Computed values

compound; symmetry; case; theory; remark; specific surface energy [J/m2]
(C2H6)(CH4)(HCl)2(PClF2); P1, no. 1; (110) face; r2SCAN+rVV10; perhaps lowered by a distortion; 0.08
BaLa2Hf(BO3)4 (011); P-1, no. 2; -; r²SCAN; may be polar; 0.84
Si2Te3 (010); P1, no. 1; -; r²SCAN; -; 0.03
Cs2TlAs3P4 (101); Cmc21, no. 36; -; r2SCAN+rVV10; -; 0.27
LiMgTi2TaC2O3 (10-2); P21/m, no. 11; -; r²SCAN; -; 1.24
MoPt2; Immm; (031) surface; r²SCAN; -; 2.42
TaW2B (170); Cmcm, no. 63; -; PBEsol; -; 3.65
K3WN3 (110); C2/m, no. 12; -; r²SCAN; -; 0.43